amorphous phosphosilicate with a 1:8 phosphorus-to-silicon atom ratio (represented by Si32P4O74), reaction P-O + CH3OH → P-OCH3 + H-O of one molecule with one P-O bond, for one 1.58 Å P–O bond chosen for a low-energy transition state, attacked P bonded to 4 O, leaving O bonded to 1 P and 1 Si with a bond angle of 137°; r2SCAN+rVV10 (remark: this method missed its lab check on reaction energies; the glass is a bond-switching model); E(product) − E(empty glass) − E(free molecule): -0.37 eV
α-cristobalite SiO2(101) with 4.9 single silanols per nm², after adding 2.5 HF per nm², one impact of a neutral 25 eV Ar atom, incident along the normal, aimed at a point 0.1 Å from the highest Si atom, on a line that passes 0.65 Å from F 0.4 Å above the top and 0.10 Å from Si 1.1 Å below the top, slab at 0 K, at the moment of the greatest force on the projectile; r2SCAN molecular dynamics (remark: one trajectory, not a mean); force acting on the projectile: 26.5 eV/Å; distance from the impinging particle to its closest fluorine neighbor: 1.61 angstrom; projectile depth below the topmost host atom (negative if above): -1.54 angstrom
hexacarbonyl(tert-butylacetylene)dicobalt adsorbed on pristine Ir(111), molecular adsorption, coverage 0.63 nm⁻²; r2SCAN+rVV10 (remark: partly dissociated, with a bond stretched by over 18%; at best metastable, as a reacted form is lower in r2SCAN+rVV10); Bader charge on the adsorbate (net, positive for electron loss): -0.50 e; adsorption-induced work function change: -0.11 eV
monoclinic HfO2 in P21/c, Mg on Hf's site next to Ta on Hf's site, charge -2, spin 1/2, about C1 symmetry, nucleus: O with 3 Hf at 2.11 to 2.26 Å and 1 Ta at 2.21 Å, 2.21 Å from the atom with the most spin; HSE06 (remark: the sign means little, as η is near 1); CQ(¹⁷O): 1.03 MHz; quadrupolar asymmetry parameter ηQ: 0.95
bare Mo(110) surface, band of the rock of CH2 bonded to two Mo and N (mixed with the twist of CH2 bonded to two Mo and N; one mode per cell) at the reacting site after the step NMe2* → MeN=CH2* + H* (earlier: NMe2 is adsorbed alone), A_cell = 1.1 nm²; PBEsol (remark: not checked against measurements; the product may have lower forms); absolute IR intensity A per cell (E-field perpendicular to the surface): 1.0 km/mol
ligand elimination from Ti(N(CH3)2)4* to Ti(N(CH3)2)3* + N(CH3)2* on the I-covered (5.5 per nm²) Si-terminated (111) face of C54-TiSi2, lateral cell area: 1.82 nm²; optB88-vdW//rev-vdW-DF2 (remark: the same calculation in rev-vdW-DF2 missed its lab check on clean surfaces' barriers; the barrier may be too high, as the path starts above the reactants' lowest state; the layer rearranges into a higher form than its reference, and a lower one may exist); intrinsic activation energy of the surface step, from the adsorbed reactant: 0.33 eV
baddeleyite (zirconium dioxide), Ga_Zr–Si_Zr complex, charge 0, spin 1/2, about C1 symmetry, nucleus: O with 1 Si at 1.66 Å and 2 Zr at 2.22 to 2.80 Å, 2.13 Å from the atom with the most spin; HSE06 (remark: a lower, rearranged state exists); Fermi contact hyperfine coupling a_iso of ¹⁷O: -73.0 MHz; anisotropic ¹⁷O hyperfine coupling constant b (A∥ = a + 2b): -62.8 MHz; CQ(¹⁷O): 5.83 MHz; quadrupolar asymmetry parameter ηQ: 0.40; net unpaired spin inside the atomic Voronoi polyhedron: 0.376 electrons; integrated s spin density inside the atomic PAW sphere: 0.011 electrons
pristine W(110), C atom (in C5H7CuO2; bonded to O and 2 C, and to W of the surface) of the adsorbed product of the step Cu(acac)2 → Cu(acac)* + acac*, adsorbate coverage of 0.88 per nm²; r2SCAN ΔSCF on r2SCAN+rVV10 geometries (remark: its lab check passed, but had no case like this; the product may have lower forms); C 1s core-level binding energy relative to EF (calibrated against one experimental peak): 284.89 eV
CH3 adsorbed on Al-terminated RuAl(100) precovered with 1.9 dmbd per nm², 1.61 nm² cell, dmbd: 2,3-dimethylbutadiene; optB88-vdW//rev-vdW-DF2 (remark: the same calculation in rev-vdW-DF2 missed its lab check on clean surfaces); ΔE_ads (negative for stable adsorption): -2.38 eV
hydroxylated (0001) surface of α-Al2O3 at a bridging OH coverage of 15.3 nm⁻², band of the Si-O stretch of O bonded to two Al and Si (one mode per cell) at the reacting site after the step O-H* + Si(nPr)Cl3 → O-Si(nPr)Cl2* + HCl, A_cell = 1.4 nm²; rev-vdW-DF2 (remark: the product may have lower forms); mean internuclear distance r of the bonds taking part in the stretch: 1.624 angstrom
GaF3(01-12) with a single GaF3 unit added, reaction GaBr* + F* + SiBr4(g) → GaBr2* + SiFBr3(g) at the added Ga atom (originally bonded to 6 F), A = 2.01 nm² per surface cell; ωB97M-V//r2SCAN+rVV10 (remark: not checked against measurements; a state may be metastable); energy change on ligand uptake: -0.83 eV
one additional C atom incorporated in an amorphous TaC matrix, averaged over supercells, no ZPE correction; r2SCAN (remark: not checked against measurements; the glass itself settled at a site, which makes this unsure; a cell of the glass isn't fully settled; a most stable site has a host atom moved to another place, and a lower one may have been missed; a learned potential made the glass); ΔE_sol per atom at the most stable site, referenced to diamond: -0.41 eV
Si3Ge (P-4m2) with P on 1.04% of the Si sites (3.8×10²⁰ cm⁻³), ordered alloy, periodic array of neutral dopants, site beside 4 Si, at the undoped r2SCAN lattice, site symmetry -42m, no spin-orbit coupling; TASK on r2SCAN geometries (remark: the same calculation in HSE06 missed its lab check; another form is close in energy, and other methods may prefer it); calculated band gap change of the undoped host at the same electron concentration in a jellium background: -0.014 eV
beta-gallium(III) oxide in C2/m, #12, Ca_Ga–v_Ga complex, first Ga site 4-coordinate by O, mean 1.84 Å, second Ga site 4-coordinate by O, mean 1.84 Å, spin-only moments 4 μB (charge +2) and 3 μB (charge +1), charge +1 in a higher-lying local minimum; DD-r2SCAN (remark: it has rearranged away from the named sites; one charge is never the lowest (negative U); the same atoms are lower as another defect; the spin is unsure); (2+/+) CTL above the VBM: 1.58 eV; (2+/+) CTL below the CBM: 3.96 eV
fluorinated w-ZnO(10-10), 11.9 F nm⁻², C atom (bonded to H and 2 C) of intact adsorbed acetylacetone (enol), adsorbate coverage of 0.75 per nm²; r2SCAN ΔSCF on r2SCAN+rVV10 geometries (remark: not checked against measurements; the surface is metastable, as it has a lower form; at best metastable, as a reacted form is lower; a bond of the surface opens); chemical shift ΔEb of the C 1s photoelectron line, taking C attached to H and 2 other C in gaseous acetylacetone as zero: 1.09 eV; initial-state part of the C 1s shift (relative to C bonded to H and 2 C in gaseous Hacac): 2.09 eV; final-state (screening) part of the C 1s shift (relative to C bonded to H and 2 C in gaseous Hacac): -1.00 eV
molybdenum mononitride (MoN) in Pnma, #62, Ga_i migration, lattice constants b < c < a; r2SCAN; Q_Bader(Ga), lowest-energy state: -0.33 e; local magnetic moment on Ga in the most stable configuration: 0 μ_B; relaxation volume Ω_rel of the lowest-energy state: 21.0 Å³; shortest Ga–Mo interatomic distance in the most stable configuration: 2.36 angstrom; shortest Ga–N interatomic distance in the most stable configuration: 2.60 angstrom